DFT results

Task: estimate the r²SCAN result for the Ga_Zn defect in ZnTe (charge +1).
Answer: Ga displacement from the ideal lattice site 0.00 Å